1. Co3Pt4Ni [I4/mmm], neutral antisite nickel on the cobalt sublattice (NiCo) (next to 4 Ni and 8 Pt), 32-atom simulation cell, with respect to the elemental phases: PBEsol E_f -0.13 eV
2. Ir8Cu [I4/mmm]: PBEsol volume 13.9 Å³/atom
3. Li2PdI6, sheet: TM VBM depth below vacuum 6.24 eV
4. rhombohedral tungsten(IV) sulfide, sheet, thickness of 3 layers: r2SCAN+D3(BJ) (remark: doubtful) E_vac − E_CBM 4.04 eV
5. NiGeO3 [R-3]: rigid-ion Morse (force field) volume 9.8 Å³/atom
6. InCrS3, neutral indium vacancy (VIn) in a sheet, supercell of 20 atoms: PBEsol total spin magnetic moment of the cell 9 μB, maximum atom-resolved spin moment 2.610 μB
7. PtCu [I4_1/amd]: r2SCAN mean density of states in a window of roughly ±0.2 eV centred on EF 0.768 states/eV per atom, average Fermi velocity 2.806 10⁵ m/s
8. tetragonal spinel ZnV2O4: PBEsol+DMFT largest long-lived d-shell local moment in the paramagnetic state 1.880 μB, max. d-shell μ_inst 2.130 μB
9. CaGe2O5 [P-1]: optB86b-vdW computed maximum gap around the Fermi energy 2.802 eV, computed energy gap between occupied and unoccupied states 2.802 eV
10. Au4Zn3In [P4/mmm], neutral antisite zinc on the gold sublattice (ZnAu), 32-atom simulation cell, with respect to the elemental phases: PBEsol E_f 0.43 eV
11. Pb4CdS5 [Immm], neutral lead vacancy (VPb) (site 2 of 2), supercell of 30 atoms: PBEsol computed maximum gap around the Fermi energy 0.770 eV, computed energy gap between occupied and unoccupied states 0.000 eV
12. AuInTe2 [Pccm], sheet, thickness 1 layer: GW (G0W0@r2SCAN) computed VBM–CBM gap 3.42 eV
13. IrNiSe4 [C2/m], sheet, thickness 1 layer: r2SCAN-L (remark: doubtful: it includes the strain energy of another functional's geometry) ΔHf -0.25 eV/atom
14. Mg3Y [Pm-3m], neutral Y-on-Mg antisite, 32-atom cell: vdW-DF3-opt2 mean density of states in a window of roughly ±0.4 eV centred on EF 0.847 states/eV per atom
15. AuAl7 [Fm-3m], zinc incorporated on the aluminum sublattice (ZnAl) (next to 12 Al), site fraction 1/56: PBEsol substitutional energy 0.22 eV
16. Rb3K2AgSb2 [R-3m], neutral antimony vacancy (VSb), supercell of 32 atoms: LAK total spin magnetic moment of the cell 1 μB, maximum atom-resolved spin moment 0.013 μB
17. Ba2MgP2 [Cmc21]: PBEsol ΔHf -1.03 eV/atom
18. Ta2Al3, (100) film, roughly 9 Å in thickness, outermost Al sites occupied by Cu: r2SCAN mean density of states in a window of roughly ±0.2 eV centred on EF 0.443 states/eV per atom
19. ordered MoVS1.5Te2.5 [P3m1], neutral antisite tellurium on the sulfur sublattice (Te(S)) (site 3 of 3), 36-atom simulation cell, with respect to the elemental phases: rVV10 E_f 0.95 eV
20. FePtPdNi5 [P4/mmm], neutral antisite iron on the platinum sublattice (FePt), supercell of 32 atoms: r2SCAN mean radial shift ⟨Δr⟩ of the defect's first neighbours (negative if inward) -0.039 Å, displacement d_max of the most displaced host atom 0.064 Å
21. HfTi2Sb [Cmcm], (001) surface, 5.9 Å film: MS-PBEl (remark: doubtful: it includes the strain energy of another functional's geometry) surface energy σ 1.88 J/m2
22. CuMnBiSe3 [P2_1/m], (010) face, d_slab = 3.9 Å: HSE06 (remark: not the ground state) E_vac − E_CBM 4.01 eV
23. SrBiSe2F [P4/nmm], sheet, thickness 1 layer: HSE06+D3 E_vac − E_CBM 4.39 eV
24. Y2RuPt3Ga4 [P-4m2], neutral Ga vacancy (site 1 of 3), 30-atom cell, from the pure elements: PBEsol E_f 1.68 eV
25. Cs2I3Br [Cm]: PBEsol conduction-band effective mass 0.58 m₀
26. Sr4Ca6PdIr3 [P1]: r2SCAN mean density of states in a window of roughly ±0.4 eV centred on EF 0.459 states/eV per atom, mixing energy relative to Sr2Ca3Ir2 and Sr2Ca3Pd2 in the C2/m structure -8.664 meV/atom
27. CuBC4N4 [P-43m], Zn substituting for N, 1 in 16: PBEsol substitutional energy 5.56 eV
28. RbVN2 [Fd-3m], neutral V vacancy, 32-atom cell: AM05 (remark: doubtful) total spin magnetic moment of the cell 0.330 μB, maximum atom-resolved spin moment 0.033 μB
29. Ti9InGa2N3 [P-3m1]: PBEsol volume 13.7 Å³/atom
30. Au3AgCu2 [P4/mmm]: PBEsol bulk elastic modulus 161 GPa
31. HgP2 [Pna2_1], (100) face, d_slab = 19.6 Å: HISS E_vac − E_CBM 3.20 eV
32. La3In5 [Cmcm], Ga substituting for In (site 2 of 3), 5% Ga: r2SCAN+SOC mean density of states in a window of roughly ±0.4 eV centred on EF 0.682 states/eV per atom